Simulation summary

When an ordered monolayer of the alcohol C10H5F17O (R-OH → RO* + ½ H2, R = 1H,1H,2H,2H-perfluorodecyl) on bare Al(111) surface (2.42 molecules per nm², 1 per cell) is calculated with BEEF-vdW on rev-vdW-DF2 geometries (remark: not checked against measurements), the WF of the uncoated surface is 4.27 eV.